DFT results

Ba$_3$Sr (P$\bar{6}$m2) / DFT (r2SCAN) / calculated bandgap energy: 0.00 eV
Pd$_8$AuZn$_2$ (C2/m) / DFT (r2SCAN) / plasma energy: 4.08 eV / rms electron group velocity at E$_F$: 3.69 ×10⁵ m/s / electrical resistivity times electron MFP: 13.5 ×10⁻¹⁶ Ω m² / minimum plasma frequency: 3.79 eV / largest principal plasma frequency: 4.38 eV / resistivity scaling figure of merit ρλ for the best axis: 12.1 ×10⁻¹⁶ Ω m²